When substitutional Cu (for Co) at the B20-CoSi/WC-TaN (001)/(0001) coincidence interface, TaN Ta-terminated (1.54 nm² of interface per solute atom, surface cell ratio 8:21, relative rotation 0°, residual TaN strain -0.5% / -1.5%) is calculated with r²SCAN (remark: not checked against measurements; an idealized interface, with no sites tried inside the TaN; r2SCAN probably overstates its magnetism; the host has moments that may be an artifact; the interface was relaxed in a higher electronic state), the E_seg,min (from a substitutional site in bulk CoSi, negative if bound) is -0.48 eV.